Crystal, Space group, System, Functional, Remark, Result
MgO2Sr, No. 166, -, r2SCAN, -, theoretical density 4.584 g cm⁻³; nearest-neighbor distance averaged over all atoms 2.299 angstrom; cell length a 3.313 angstrom; length of lattice vector c 16.46 angstrom; mean bond length between the Mg site and its 6 nearest neighbours 2.238 angstrom
As2GaIn4N3, No. 160, -, HSE06, -, mean atomic volume 19.1 Å³/atom
Al3N2P, P31m, on the lattice of Ga3N2P, r²SCANh, -, theoretical band gap Eg 2.14 eV
Al3CuGe2Sc3, No. 189, -, LDA, doubtful, electronic density of states near the Fermi level (within about 0.2 eV) 0.522 states/eV per atom
CoMo3, No. 71, -0.5% uniaxial strain parallel to [001], PBEsol, -, "electronic density of states near the Fermi level (within about 0.2 eV) 1.082 states/eV per atom; mean Fermi velocity ⟨vF⟩ 3.410 10⁵ m/s; spin polarization near EF -25.39 %; max. atomic spin moment ms 1.047 μ_B; energy relative to the unstrained structure 0.277 meV/atom; σ (uniaxial, tension positive) -1.071 GPa"
CdS4Se2Zn5, No. 156, shear strain of +2.25% between the [11-20] and [1-100] directions, r²SCAN+D4, -, theoretical Eg (direct) 1.289 eV
ordered Ba3In0.5Ga0.5O5, No. 121, (001) in-plane biaxial strain of -1.5%, r²SCAN+D3(BJ), -, mean atomic volume 17.2 Å³/atom
Ga3NPSb, P3m1, at 2 GPa, TPSS, -, electronic density of states near the Fermi level (within about 0.2 eV) 0.171 states/eV per atom
CoCuNi2, No. 166, -, EAM (force field), -, wavenumber of the lowest-lying optical phonon at the Brillouin zone centre (negative if imaginary) 94.11 1/cm
hafnium(IV) silicate, No. 141, "under uniaxial strain of -3% in the [110] direction, other dimensions fixed", HSE06+BSE, -, lowest direct exciton binding energy 1.006 eV; optical gap (lowest bright exciton) 6.843 eV; 589 nm refractive index with excitonic contributions included 2.012
ordered BaSe0.5Te0.5, No. 123, -, r2SCAN, -, theoretical density 4.926 g cm⁻³; nearest-neighbor distance averaged over all atoms 3.435 angstrom; cell length a 4.858 angstrom; length of lattice vector c 6.873 angstrom; mean bond length between the Ba site and its 6 nearest neighbours 3.436 angstrom
BHf3N, No. 160, -, MACE-MPA-0 (machine-learned potential), -, bulk elastic modulus 137 GPa